zinc-blende InP [F-43m], (110) surface, 10.5 Å film; PBE; average nearest-neighbor distance: 2.560 angstrom; film thickness measured between the outermost atomic centers: 8.869 angstrom; shortest nearest-neighbor distance: 2.537 angstrom
Al1 Ga1 N2 [Cm], (010) surface plane, 4.7 Å thick film; PBEsol; average nearest-neighbor distance: 1.842 angstrom; film thickness measured between the outermost atomic centers: 3.231 angstrom; shortest nearest-neighbor distance: 1.792 angstrom
Bi2 Te3 [R3̄m], 2D sheet, 2-layer slab; PBE+D3(BJ); average nearest-neighbor distance: 3.093 angstrom; distance between the outermost atomic planes: 17.71 angstrom; average spacing between neighboring layers: 10.16 angstrom
Ru2B3 [P63/mmc], (10-10) surface, 7.5 Å film; PBEsol; average nearest-neighbor distance: 1.992 angstrom; film thickness measured between the outermost atomic centers: 5.651 angstrom; shortest nearest-neighbor distance: 1.752 angstrom
Mo1 N2 Ti3 [Imm2], (100) surface plane, 8.3 Å thick film; r2SCAN; average nearest-neighbor distance: 2.022 angstrom; film thickness measured between the outermost atomic centers: 6.654 angstrom; shortest nearest-neighbor distance: 1.982 angstrom
Mg1 O3 Si1 [C2/m], (001) surface plane, 16.5 Å thick film; PBEsol; average nearest-neighbor distance: 1.700 angstrom; film thickness measured between the outermost atomic centers: 15.45 angstrom; shortest nearest-neighbor distance: 1.589 angstrom
Al5 As3 P2 [R3m], (112̄0) surface plane, 6.0 Å thick film; PBE; average nearest-neighbor distance: 2.399 angstrom; film thickness measured between the outermost atomic centers: 4.535 angstrom; shortest nearest-neighbor distance: 2.334 angstrom
Nb2AlN3 [C2/m], (100) surface, 4.7 Å film; PBEsol; average nearest-neighbor distance: 2.088 angstrom; film thickness measured between the outermost atomic centers: 3.307 angstrom; shortest nearest-neighbor distance: 2.020 angstrom
WC-type WN, (112̄0) surface plane, 8.5 Å thick film; PBEsol; average nearest-neighbor distance: 2.123 angstrom; film thickness measured between the outermost atomic centers: 6.980 angstrom; shortest nearest-neighbor distance: 2.086 angstrom
orthorhombic GeS, 2D sheet, 3-layer slab; rev-vdW-DF2; average nearest-neighbor distance: 2.443 angstrom; distance between the outermost atomic planes: 13.19 angstrom; average spacing between neighboring layers: 5.285 angstrom
O5 Ta2, (010)-oriented slab, ≈13 Å thick, O → Se substitution at the outermost O sites; PBEsol; average nearest-neighbor distance: 2.107 angstrom; distance between the outermost atomic planes: 13.69 angstrom; nearest-neighbor distance between a substituted site and the rest of the film: 2.559 angstrom
B31 NiSi, (001) surface plane, 11.2 Å thick film; PBE; average nearest-neighbor distance: 2.284 angstrom; film thickness measured between the outermost atomic centers: 9.885 angstrom; shortest nearest-neighbor distance: 2.257 angstrom
Br2 La1 Zr1 [R3m], 2D sheet, 2-layer slab; PBE+D3(BJ); average nearest-neighbor distance: 2.915 angstrom; distance between the outermost atomic planes: 16.51 angstrom; average spacing between neighboring layers: 9.808 angstrom
Si6 V1 W2 [Immm], (010) surface plane, 7.8 Å thick film; PBEsol; average nearest-neighbor distance: 2.516 angstrom; film thickness measured between the outermost atomic centers: 6.404 angstrom; shortest nearest-neighbor distance: 2.471 angstrom
Si2N2O [Cmc21], (010) surface, 5.5 Å film; PBE; average nearest-neighbor distance: 1.641 angstrom; film thickness measured between the outermost atomic centers: 4.249 angstrom; shortest nearest-neighbor distance: 1.616 angstrom
SnS2 [Fd-3m], (001) surface, 5.3 Å film; PBE; average nearest-neighbor distance: 2.496 angstrom; film thickness measured between the outermost atomic centers: 3.006 angstrom; shortest nearest-neighbor distance: 2.481 angstrom
TiNbO4 [Cmmm], (010) surface, 10.1 Å film; PBEsol; average nearest-neighbor distance: 1.930 angstrom; film thickness measured between the outermost atomic centers: 9.308 angstrom; shortest nearest-neighbor distance: 1.825 angstrom
C1 N2 Nb3 [Amm2], (010) surface plane, 4.6 Å thick film; r2SCAN; average nearest-neighbor distance: 2.015 angstrom; film thickness measured between the outermost atomic centers: 3.484 angstrom; shortest nearest-neighbor distance: 1.986 angstrom
Mo1 N2 W1 [Pnnm], (100) surface plane, 7.3 Å thick film; LDA; average nearest-neighbor distance: 2.087 angstrom; film thickness measured between the outermost atomic centers: 6.158 angstrom; shortest nearest-neighbor distance: 2.059 angstrom
Sb2 Se2 Te1 [R3m], 2D sheet, 2-layer slab; PBE+D3(BJ); average nearest-neighbor distance: 2.908 angstrom; distance between the outermost atomic planes: 16.56 angstrom; average spacing between neighboring layers: 9.601 angstrom
KNbS2 [P63/mmc], (11-20) surface, 6.8 Å film; PBEsol; average nearest-neighbor distance: 2.556 angstrom; film thickness measured between the outermost atomic centers: 6.448 angstrom; shortest nearest-neighbor distance: 2.362 angstrom
C11b Ti₂Pd, (110) surface plane, 4.4 Å thick film; PBE; average nearest-neighbor distance: 2.657 angstrom; film thickness measured between the outermost atomic centers: 2.592 angstrom; shortest nearest-neighbor distance: 2.645 angstrom
Pb1 Sn1 Te2, (110)-oriented slab, around 10 Å thick, {100} surface in the parent cubic setting, substitutional Ge on the outermost Sn sites; PBEsol; average nearest-neighbor distance: 3.034 angstrom; distance between the outermost atomic planes: 6.298 angstrom; nearest-neighbor distance between a substituted site and the rest of the film: 2.820 angstrom
As1 Au2 La2 Sn1 [P6̄m2], (112̄0) surface plane, 7.0 Å thick film; PBE; average nearest-neighbor distance: 2.822 angstrom; film thickness measured between the outermost atomic centers: 5.390 angstrom; shortest nearest-neighbor distance: 2.538 angstrom